crystal & space group & system & theory & remark & bulk modulus K [GPa] \\
\hline
Hf2TiSiC4 & P3m1 & P3m1 order with 30% unlike pairs & PET-OMat-S (machine-learned potential) & - & 160 \\
C3H5NTe2 & P-1 & - & HSE06+D3(BJ) & - & 10 \\
Mn6FeAlO2 & Fm-3m & - & PET-OMat-S (machine-learned potential) & - & 74 \\
Mg7In & P-6m2 & - & MACE-MPA-0 (machine-learned potential) & - & 37 \\
hexagonal Laves phase Mn2Co3Ge & P63/mmc & - & PET-OMat-S (machine-learned potential) & - & 135 \\
Al3PO7 & R3m & - & PBEsol & - & 179 \\
VCoSi & R-3m & - & HSE06 & - & 204 \\
NbMnPtAl & F-43m & - & r2SCAN & doubtful: the cell is unstable against strain in DFT & 147 \\
SrTiH4 & R-3m & - & PBEsol & - & 74 \\
Mg2TiHg & P4/mmm & - & MACE-MPA-0 (machine-learned potential) & - & 67 \\
NaAgGaAlO4 & C2 & - & SevenNet-l3i5 (machine-learned potential) & - & 91 \\
Ga4AlN3As2 & Cm & - & PET-OMAD-S (machine-learned potential) & - & 117 \\